Calculated properties

We ran DFT-r2SCAN on the neutral V_N defect in tetragonal BaCuN in P42/mmc, tetragonal (24-atom supercell) and found that its calculated ε(lowest unoccupied) − ε(highest occupied) is 0.000 eV.
When Ca2PdIn in P4/mmm is calculated with DFT-HSE06, the DOS near EF (about ±0.2 eV) is 0.382 states/eV per atom and the mean Fermi speed is 8.145 10⁵ m/s.
When a neutral In-on-Au antisite in Au2Cu3InSn6 in R-3 (24-atom cell) is calculated with DFT-PBEsol, the DOS near EF (about ±0.4 eV) is 0.390 states/eV per atom.
When N substituting for B in YRh4B4 in P42/nmc (1 in 16) is calculated with PET-OMat-S (machine-learned potential), the substitutional energy is 1.5 eV.
We ran DFT-r2SCAN on the (001) face of tetragonal Ba2IrO4 in I4/mmm, tetragonal (thickness t = 6.6 Å) and found that its DOS near EF (about ±0.2 eV) is 0.523 states/eV per atom.
We ran DFT (LDA) on Ni substituting for Cu in Cu2Al3 in P-3m1 (1 in 12) and found that its DOS near EF (about ±0.4 eV) is 0.267 states/eV per atom.
We ran DFT-r2SCAN on the (001) surface of La3Pt3P2 in Cmcm (7.7 Å film) and found that its work function φ is 3.8 eV.
We ran DSH+SOC on the neutral Te_i defect in trigonal SrPbTeO6 in P312, trigonal (27-atom supercell) and found that its calculated maximum gap around the Fermi energy is 3.934 eV and its calculated ε(lowest unoccupied) − ε(highest occupied) is 3.934 eV.
When the (110) face of tetragonal LaYInGa in P4mm, tetragonal (thickness t = 5.2 Å) is calculated with DFT-HSE06, the calculated band gap is 0.0 eV.
When CaMgTi2O6 in Pmn21 is calculated with DFT (LDA) (remark: doubtful: it includes the strain energy of another functional's geometry), the ΔEf is -3.4 eV/atom.
We ran DFT (LDA) on a free-standing 2D crystal of triclinic SiAsS in P-1, triclinic (4-layer stack) (remark: doubtful: the cell may not be fully relaxed) and found that its calculated band gap is 1.2 eV.
We ran DFT-r2SCAN on the neutral Ag_Mg defect (site 2 of 2) in hexagonal Mg2Ag3Cd3 in P-6m2, hexagonal (24-site supercell, all Δμ = 0 relative to the elemental phases) and found that its ΔEf is 0.4 eV.